[SG4] Ta2TiSi3C6 in P3m1, neutral Si-on-Ta antisite defect (SiTa) (site 2 of 2), cell size N_atoms = 36: density of states within about 0.4 eV of the Fermi level = 0.249 states/eV per atom
[HSE] In3P2Sb in Cm, Sn substituting for In (site 1 of 6), 1 in 18 (remark: doubtful: it includes the strain energy of another functional's geometry): substitution energy = 1.20 eV
[DSH] NbTeBr3 in P2/c, Te-site As (AsTe), 1 in every 8 substituted: calculated widest gap near the Fermi level = 1.512 eV, calculated gap between filled and empty levels = 1.512 eV, net spin moment of the cell = 1 μB, largest spin moment on one atom = 0.451 μB
[MACE-MPA-0 (machine-learned potential)] CoNi3B4 in Cm: formation energy = -0.27 eV per atom
[SevenNet-0 (machine-learned potential)] Co2AlSi2 in P-3m1, Co-site Li (LiCo), 1 in every 12 substituted: substitution energy = 1.35 eV
[OFR2] Sr6Mg2N in Fm-3m, neutral Sr-on-Mg antisite defect (SrMg), 36-atom supercell, referenced to the pure elements (remark: doubtful: it includes the strain energy of another functional's geometry): formation energy = 0.65 eV
[MS1] KCuH2 in I-42d, Cu-site Mg (MgCu), 1 in every 8 substituted (remark: doubtful): net spin moment of the cell = 1 μB
[HSE] Ti3MoRh2(110) slab in P4/mmm, film thickness 4.4 Å: calculated band gap = 0.00 eV